Computed values

low-density amorphous structure of InGaZnO4 at 5.24 grams per cubic centimetre, O atom (bonded to 1 In and 2 Ga at 1.86 to 2.11 Å), defect-free, melt-quenched sample 1 by HSE06 on r²SCAN geometries (remark: such values missed their lab check; a learned potential made the glass) => ¹⁷O quadrupole coupling C_Q (eQV_zz/h) 5.55 MHz
amorphous In-Ga-Zn oxide (In:Ga:Zn = 1:3:6), O atom (bonded to 1 Ga and 2 Zn; to 1 Ga and 3 Zn without the defect; 2.93 Å from the defect) at an O vacancy holding two H (charge 0; as two H on metals; the missing O was bonded to 1 Ga and 3 Zn; nearest metals Zn at 2.0 Å, Zn at 2.1 Å, Ga at 2.6 Å, Zn at 2.8 Å and Zn at 3.3 Å) by LAK on r²SCAN geometries (remark: such values missed their lab check; a learned potential made the glass) => ¹⁷O quadrupole coupling C_Q (eQV_zz/h) 3.41 MHz
a-InGaZnO (In:Ga:Zn = 3:1:2), O atom (bonded to 2 In and 2 Ga at 1.86 to 2.34 Å), defect-free, melt-quenched sample 5 by LAK on r²SCAN geometries (remark: such values missed their lab check; a learned potential made the glass) => ¹⁷O quadrupole coupling C_Q (eQV_zz/h) 3.37 MHz
a-InGaZnO (In:Ga:Zn = 4:2:3), O atom (bonded to 1 In, 1 Ga and 1 Zn; 3.47 Å from the defect) at interstitial H (charge +1; as a hydroxyl; nearest metals Zn at 2.5 Å, In at 2.6 Å, In at 2.9 Å, In at 3.1 Å and Ga at 3.2 Å) by DFT-r2SCAN (remark: such values missed their lab check; a learned potential made the glass) => ¹⁷O quadrupole coupling C_Q (eQV_zz/h) 4.63 MHz, asymmetry parameter η of the electric field gradient tensor 0.47
a-InGaZnO (In:Ga:Zn = 10:1:1), O atom (bonded to 2 In and 1 Zn; 2.80 Å from the defect) at an O vacancy holding one H (charge +1; as H on metal; the missing O was bonded to 3 In; nearest metals In at 2.1 Å, In at 2.3 Å, In at 2.4 Å, In at 2.9 Å and Zn at 3.2 Å) by LAK on r²SCAN geometries (remark: such values missed their lab check; a learned potential made the glass) => ¹⁷O quadrupole coupling C_Q (eQV_zz/h) 4.21 MHz